Computed values

Formula, System, Method, Remark, Mean effective coordination number (ECoN) of Ca, Mean Ca bond distance [angstrom], Mean net atomic charge of Ca from Bader analysis [e], Distance from the O vacancy to the nearest Ca atom [angstrom], Mean change in the vectors of bonds distant from the dopant sites [angstrom]
freestanding (-111)-oriented monoclinic Hf0.5Zr0.5O2 (P21/c) thin film with a thickness of 6 cation layers, "alternate hafnium and zirconium planes, bare faces, 1 calcium in place of hafnium and 1 oxygen vacancy per 44 Å² cell, dopants in the first cation layer from the surface", r2SCAN+rVV10, not checked against measurements, 4.9, 2.305, 1.61, 2.07, 0.01